Computed values

Crystal	Symmetry	Case	Theory	Result
rhombohedral Ga5Al2P4Sb3	R3m	+2.4% equibiaxial strain in (10-10), other strain components zero	PET-OMAD-S (machine-learned potential)	strain energy 12.17 meV per atom; avg. in-plane stress (+ = tension) 3.277 GPa
cubic RhGa	P213	+2% equibiaxial strain in (001), other strain components zero	DFT (PBEsol)	strain energy 13.38 meV per atom; avg. in-plane stress (+ = tension) 7.793 GPa
cubic Sc3InN4	Pm-3m	(001) in-plane biaxial strain of +2%	LAK	strain energy 10.42 meV per atom; avg. in-plane stress (+ = tension) 6.854 GPa
tetragonal CoAu5	P4/mmm	(001) in-plane biaxial strain of -0.75%	DFT (PBEsol)	strain energy 0.780 meV per atom; avg. in-plane stress (+ = tension) -1.004 GPa
NaCl-type gallium mononitride	-	+1.5% equibiaxial strain in (110), other strain components zero	GFN1-xTB (tight binding)	strain energy 4.026 meV per atom; avg. in-plane stress (+ = tension) 3.631 GPa
orthorhombic dicalcium stannate	Pbam	+3% equibiaxial strain in (001), other strain components zero	DFT (PBEsol)	strain energy 19.52 meV per atom; avg. in-plane stress (+ = tension) 7.738 GPa
tetragonal Lu4CuIn3	P4/mmm	(001) in-plane biaxial strain of +0.8%	PET-MAD-S 1.6 (machine-learned potential)	strain energy 0.895 meV per atom; avg. in-plane stress (+ = tension) 0.765 GPa
LaPt4CuGa2	C2/m	-0.75% biaxial strain in the (001) plane	SevenNet-l3i5 (machine-learned potential)	strain energy 1.298 meV per atom; avg. in-plane stress (+ = tension) -1.604 GPa
hexagonal WTiS2Se2	P-6m2	(0001) in-plane biaxial strain of +2.4%	r²SCAN+D3(BJ)	strain energy 15.30 meV per atom; avg. in-plane stress (+ = tension) 5.080 GPa
cubic hafnium(IV) silicate	F-43m	+1.2% strain applied along the [110] axis	MACE-MPA-0 (machine-learned potential)	strain energy 0.649 meV per atom; σ (uniaxial, tension positive) 0.751 GPa
ZrP2O6H2	P-3m1	-1.6% biaxial strain in the (0001) plane	rev-vdW-DF2	strain energy 4.205 meV per atom; avg. in-plane stress (+ = tension) -3.220 GPa
tetragonal Cd2OTe	I-42d	(100) in-plane biaxial strain of +1.5%	DFT (r2SCAN)	strain energy 1.329 meV per atom; avg. in-plane stress (+ = tension) 0.607 GPa
tetragonal RhCo3Ag3Cu	P-4m2	(110) in-plane biaxial strain of -0.75%	SevenNet-l3i5 (machine-learned potential)	strain energy 1.058 meV per atom; avg. in-plane stress (+ = tension) -1.573 GPa
tetragonal WPd8	I4/mmm	under +3.6% shear between [100] and [001]	EAM (force field)	strain energy 3.752 meV per atom; shear stress component 2.215 GPa
orthorhombic iodotrifluoromethane	Cmc21	(010) in-plane biaxial strain of -1.5%	rev-vdW-DF2	strain energy 0.504 meV per atom; avg. in-plane stress (+ = tension) -0.225 GPa
tetragonal Ba2Ga3Al4Ge	P-4m2	+4.5% equibiaxial strain in (001), other strain components zero	PET-MAD-S 1.6 (machine-learned potential)	strain energy 31.13 meV per atom; avg. in-plane stress (+ = tension) 4.444 GPa